Q: What does DFT (r2SCAN) give for the (0001) face of ZnAu2Mg3 (P-3m1, trigonal)?
A: The specific surface energy is 0.87 J m⁻².

Q: What does DFT (r2SCAN) give for the (114) face of Zn2Ag2La3Si4 (Immm, orthorhombic)?
A: The specific surface energy is 1.11 J m⁻².

Q: What does DFT (r2SCAN) give for the (111) face of HfBa6O8 (Fm-3m, cubic)?
A: The specific surface energy is 0.67 J m⁻².

Q: What does DFT (r2SCAN) give for the (010) face of Al2MgSiN4 (Pmn2_1, orthorhombic)?
A: The specific surface energy is 2.14 J m⁻².

Q: What does r2SCAN+rVV10 give for the (010) face of ZrPbO4 (P2/c, monoclinic)?
A: The specific surface energy is 1.20 J m⁻².

Q: What does DFT (r2SCAN) give for the (010) face of CuSr2Si3 (Fmmm, orthorhombic)?
A: The specific surface energy is 1.19 J m⁻².

Q: What does DFT (r2SCAN) give for the (100) face of PtPb2O4 (P4_2/mbc, tetragonal)?
A: The specific surface energy is 0.39 J m⁻².

Task: estimate the r2SCAN+rVV10 result for the (01-15) face of HgMgTeSe (R3m, rhombohedral) (remark: may be polar).
Answer: specific surface energy 0.47 J m⁻²

Q: What does DFT (r2SCAN) give for the (110) face of defect chalcopyrite Al2CdTe4 (remark: may be polar)?
A: The specific surface energy is 0.48 J m⁻².

Task: estimate the DFT (r2SCAN) result for the (112) face of Ru6Zr5Mg (Immm, orthorhombic).
Answer: specific surface energy 2.45 J m⁻²

Task: estimate the DFT (r2SCAN) result for the (021) face of Bi4Ba3KO12 (Pmm2, orthorhombic).
Answer: specific surface energy 0.69 J m⁻²

Q: What does DFT (r2SCAN) give for the (0001) face of Al2AgPr (R-3m, rhombohedral)?
A: The specific surface energy is 1.22 J m⁻².

Q: What does DFT (r2SCAN) give for the (011) face of VSrSe3 (P2_1, monoclinic) (remark: perhaps lowered by a distortion)?
A: The specific surface energy is 0.27 J m⁻².

Task: estimate the DFT (r2SCAN) result for the (010) surface of Ti5P3 (Pnma).
Answer: specific surface energy 1.67 J m⁻²

Q: What does r2SCAN+rVV10 give for the (221) surface of ZnSiAsP (Cc)?
A: The specific surface energy is 1.06 J m⁻².

Q: What does DFT (r2SCAN) give for the (211) face of NbZr2Si2 (P4/mbm, tetragonal)?
A: The specific surface energy is 2.17 J m⁻².